We ran LAK on r2SCAN geometries on an O atom (neighbours Ga at 1.89 Å (which has 4 O), Ga at 2.05 Å (5 O); H at 1.005 Å; 1.01 Å from the defect) at interstitial H (charge 0; as a hydroxyl; nearest metals Ga at 2.1 Å, Ga at 2.4 Å, Ga at 2.6 Å, Ga at 2.9 Å and Ga at 3.4 Å) in Ga2O3 with an amorphous structure (remark: not checked against measurements; a learned potential made the glass; this form is never the stable one in HSE06) and found that its A_iso(¹⁷O) is -97.0 MHz, its principal value of A(¹⁷O) with the smallest magnitude is -81.0 MHz, its intermediate-magnitude principal component of the oxygen-17 hyperfine interaction is -82.0 MHz and its principal value of A(¹⁷O) with the largest magnitude is -128 MHz.

We ran HSE06 hybrid DFT on a Zn atom (bonded to 4 O at 1.89 to 2.14 Å; 2.4 Å from the defect's centre; 6.8 Å into the amorphous InGaZnO4 from the interface) at an O vacancy (charge +2; 6.5 Å into the amorphous InGaZnO4 from the interface) in a stack of amorphous HfO2 film on amorphous InGaZnO4 (remark: one small model of the interface) and found that its q_IAO(Zn) in the ground state is 1.52 e.